Simulation summary

r2SCAN predicts that trigonal LaAuZnBi<sub>2</sub> in P3m1 has a volumetric mass density of 9.108 g cm⁻³, a nearest-neighbor distance averaged over all atoms of 2.847 Å, a cell parameter a of 4.756 Å, a unit-cell edge length c of 7.624 Å and a mean distance between the Bi site and its first-shell neighbors of 3.023 Å.

PBEsol predicts that tetragonal MgPb<sub>2</sub>ZnS<sub>4</sub> in I-4 (remark: doubtful: the cell's symmetry or starting geometry may have kept it from a lower structure) has an average volume per atom of 27 A^3/atom.

r2SCAN predicts that CuTi2Sb3 in P-4m2 (on the lattice of CuTa2Sb3) has a nearest-neighbor distance averaged over all atoms of 2.763 Å and an avg. NN distance at the Ti site (9 neighbors) of 2.874 Å.

PBEsol gives PdNiGe2 in P21/m (at 3 GPa) a density of states N(E) averaged over approximately E<sub>F</sub> ± 0.2 eV of 0.322 states/eV per atom.

PBEsol gives orthorhombic manganese tetraboride (MnB<sub>4</sub>) in Immm (+1.5% biaxial strain in the (001) plane) a largest Mn–ligand distance in the first coordination shell of 2.204 Å and a perpendicular strain ε<sub>⊥</sub> along the (001) normal of -0.234 %.

revPBE0 gives In2Al4As3P3 in P3m1 (+1.5% biaxial strain in the (0001) plane, other dimensions held) a calculated energy gap of 2.4 eV.

SOGGA gives cubic VIrCoSn in F-43m (on the lattice of MnIrCoSn) a density of states N(E) averaged over approximately E<sub>F</sub> ± 0.2 eV of 0.975 states/eV per atom, a mean Fermi speed of 1.595 10⁵ m/s, an electron spin polarization in an energy window around E<sub>F</sub> of 35.32 % and a maximum spin magnetic moment on a single atom of 1.369 μ_B.

rev-vdW-DF2 gives rhombohedral Mo<sub>4</sub>TeS<sub>7</sub> in R3m a formation energy from the elements of -0.9 eV atom⁻¹.